Computed values

## Hf₅Pb₃ (space group #193)
DFT-r2SCAN results
theoretical density: 13.84 g/cm^3
formation energy with respect to competing phases: 20 meV per atom
crystal binding energy relative to isolated atoms: 5.15 eV/atom
density of states at the Fermi level: 0.54 per eV per atom